Simulation summary

Q: What does r2SCAN+rVV10 give for a Cd_Ga center (site 1 of 3) in FeGa in R3̄m, No. 166 (on 1 of 13 sublattice sites)?
A: The D(E) averaged from about 0.4 eV below to about 0.4 eV above EF is 0.471 states/eV per atom, the near-EF spin polarization is -59.20 %, the total spin magnetic moment of the cell is 31.69 μB and the highest spin magnetic moment among all atomic sites is 2.768 μB.

Task: estimate the r2SCAN result for a neutral B interstitial in Sc3Pd12Al in P4/mmm (32-atom cell).
Answer: D(E) averaged from about 0.4 eV below to about 0.4 eV above EF 0.447 states/eV per atom

Task: estimate the vdW-DF-cx result for a Bi_Pt center in PtTeCl₂ in P2₁/m, No. 11 (on 1 of 8 sublattice sites) (remark: doubtful).
Answer: computed largest energy gap near the Fermi level 0.236 eV

Task: estimate the PBEsol result for the (100) facet of U₂Pt₂In in P4₂/mnm, No. 136 (t_film = 7.4 Å).
Answer: workfunction 3.4 eV

Q: What does r2SCAN give for Se substituting for Cl (4-fold site) in RbCl3 in R-3m (1 in 24)?
A: The computed largest energy gap near the Fermi level is 1.836 eV and the computed energy separation between the highest filled and lowest empty states is 0.000 eV.

Task: estimate the r2SCAN+rVV10 result for the (110) facet of Ti₅Co₄Cu in P4/mmm, No. 123 (t_film = 8.3 Å) (remark: doubtful).
Answer: D(E) averaged from about 0.2 eV below to about 0.2 eV above EF 0.654 states/eV per atom, near-EF spin polarization 18.96 % and highest spin magnetic moment among all atomic sites 1.427 μB

Task: estimate the r2SCAN+rVV10 result for Rh₂PtCuAl₈ in C222, No. 21.
Answer: D(E) averaged from about 0.4 eV below to about 0.4 eV above EF 0.372 states/eV per atom

Task: estimate the HISS+SOC result for the (112̄0) facet of CaZnSbH in R3̄m, No. 166 (t_film = 10.8 Å).
Answer: computed smallest direct gap 1.756 eV

Q: What does LDA give for the (110) surface of LiAlTe2 in I-42d (6.7 Å film)?
A: The CBM depth below vacuum is 4.0 eV.

Q: What does optB86b-vdW give for Ag₃BiTe₄ in Pmn2₁, No. 31 (remark: doubtful: it includes the strain energy of another functional's geometry)?
A: The E_f is 0.1 eV/atom.

Task: estimate the PBEsol result for the (010) facet of Ti₃VC₂N₂ in Cm, No. 8 (t_film = 4.5 Å).
Answer: surface energy σ 3.4 J m⁻²

Q: What does r2SCAN give for a neutral Al vacancy in Mo2Al in P-3m1 (27-atom cell)?
A: The mean radial shift ⟨Δr⟩ of the defect's first neighbours (negative if inward) is -0.024 Å and the maximum host-atom displacement is 0.124 Å.